Computed values

formula & symmetry & system & theory & remark & pressure coefficient of the (+1/0) transition level relative to the valence band maximum [meV/GPa] & pressure coefficient of E$_{C}$ − ε(+1/0) [meV/GPa] \\
\hline
rhombohedral perovskite lanthanum aluminate & - & pair made of hydrogen at an interstitial site and magnesium on the aluminum site, in its lowest form at each charge & DD-r2SCAN & rough, as the host's stress is far from linear; not checked against measurements & -7 & -1 \\
alpha-quartz silica & P3$_{2}$21 & pair made of sodium at an interstitial site and tin on the silicon site, in its lowest form at each charge & r2SCAN meta-GGA & depends on the cell's size; not checked against measurements & 99 & -6 \\